First-principles data

the pristine monoclinic ZrO₂(1̄11) slab after swapping 3.0 O atoms per nm² for 2 Cl atoms each (1.33 nm^2 surface supercell) was studied in r2SCAN+rVV10 (remark: from a provisional projection), where its mean Cl-Zr ICOHP (added Cl bonded to 2 Zr) equals -2.87 eV and its mean Cl-Zr bond order ICOBI (added Cl bonded to 2 Zr) equals 0.46.